Computed values

formula  symmetry  case  functional  result
trigonal AlGa2N2As  P3m1  at the lattice parameters of Ga2AlN2P  DFT (PBEsol)  lowest ω_opt(Γ) (< 0 if imaginary) 34.89 1/cm
tetragonal TaGeP  P4/nmm  -  r2SCAN meta-GGA  lowest ω_opt(Γ) (< 0 if imaginary) 89.06 1/cm
tetragonal Al2CuAsTe2  I-4m2  -  LDA+U  lowest ω_opt(Γ) (< 0 if imaginary) 56.32 1/cm
trigonal GaTl2AgF6  P-3m1  -  DFT (PBEsol)  lowest ω_opt(Γ) (< 0 if imaginary) 33.47 1/cm; direction-averaged optical dielectric constant 2.941; static refractive index n(0) averaged over directions 1.715; birefringence (ne − no) -0.043